Calculated properties

Within PBEsol, cubic CeO2 (+2% uniaxial strain along [111]) is found to have an E_strained − E_unstrained of 2.379 meV atom⁻¹ and an axial stress under uniaxial loading (tensile positive) of 3.090 GPa. Within GLLB-SC, ZnCa2N2 [I4/mmm] (-0.8% biaxial strain in the (001) plane) is found to have an electron effective mass of 1.35 mₑ.